HISS predicts that a sheet of Bi2S2Se has an IP of 7.20 eV.
MACE-MPA-0 (machine-learned potential) predicts that NbPtCu [P-6m2] has an arithmetic mean of the Voigt and Reuss shear moduli of 69.27 GPa, a polycrystalline Young's modulus (Hill) of 188.4 GPa, an elastic stiffness coefficient c11 of 372.6 GPa, an elastic stiffness coefficient c12 of 198.1 GPa, an elastic stiffness coefficient c13 of 111.5 GPa and an elastic stiffness coefficient c33 of 426.5 GPa.